First-principles data

[DFT (LDA)] ReTiS2Se2 (P3m1), at 1.5 GPa: density of states N(E) averaged over approximately EF ± 0.2 eV = 0.773 states/eV per atom
[DFT-PBE] fluorite-type PtGa2, using the PtAl2 cell parameters: density of states N(E) averaged over approximately EF ± 0.2 eV = 0.369 states/eV per atom, average Fermi velocity = 10.84 10⁵ m/s
[revTPSS] CdSnSb2 (R3m), -4.5% biaxial (0001) strain at constant perpendicular cell length: density of states N(E) averaged over approximately EF ± 0.2 eV = 0.196 states/eV per atom, average Fermi velocity = 5.562 10⁵ m/s
[SCAN] AgIn (P3m1), +0.8% biaxial strain in the (0001) plane (remark: doubtful: the k-mesh, or the interpolation on it, may be too coarse): density of states N(E) averaged over approximately EF ± 0.2 eV = 0.322 states/eV per atom
[DFT-PBE] rutile chromium dioxide, biaxially strained by -2.4% in the (110) plane: density of states N(E) averaged over approximately EF ± 0.2 eV = 0.230 states/eV per atom, spin polarisation near the Fermi level = 100 %, largest local spin magnetic moment μ_spin = 2.237 μ_B
[LAK] purple plague (AuAl2) (Fm-3m), -0.5% uniaxial strain along [111]: density of states N(E) averaged over approximately EF ± 0.2 eV = 0.294 states/eV per atom, average Fermi velocity = 11.27 10⁵ m/s, E(ε) − E(0) = 0.228 meV per atom, uniaxial stress (+ tensile, − compressive) = -0.774 GPa
[LDA (VWN)] WReS2Te2 (P-6m2): density of states N(E) averaged over approximately EF ± 0.2 eV = 0.329 states/eV per atom
[DFT-PBE] niobium disulfide, sheet: density of states N(E) averaged over approximately EF ± 0.2 eV = 0.627 states/eV per atom
[DFT-PBE] PdAu7 (Cmmm), -2% uniaxial strain along [100]: density of states N(E) averaged over approximately EF ± 0.2 eV = 0.325 states/eV per atom
[PW91] Ti2P4Se (P-6m2): density of states N(E) averaged over approximately EF ± 0.2 eV = 0.624 states/eV per atom
[DFT (LDA)] ordered Ti0.5Zr0.5N (P-6m2), biaxially strained by +3% in the (10-10) plane: density of states N(E) averaged over approximately EF ± 0.2 eV = 0.317 states/eV per atom, average Fermi velocity = 4.917 10⁵ m/s, E(ε) − E(0) = 33.53 meV per atom, average in-plane stress (σxx + σyy)/2 (tensile > 0) = 16.60 GPa
[DFT (LDA)] hafnium ditelluride (P-3m1), biaxially strained by -1% in the (0001) plane: density of states N(E) averaged over approximately EF ± 0.2 eV = 0.321 states/eV per atom, average Fermi velocity = 5.457 10⁵ m/s